Computed values

r²SCAN gives Cs2ZnF4 in I4/mmm a volume of 18.9 A^3/atom. r²SCAN predicts that Mn3Co4SiC in Pmmm has a volume of 10.9 A^3/atom.